Simulation summary

Compound & Symmetry & Theory & Volume [Å3/atom] \\
\hline
Tl₂NaInF₆ & I4/m, #87 & SevenNet-l3i5 (machine-learned potential) & 17 \\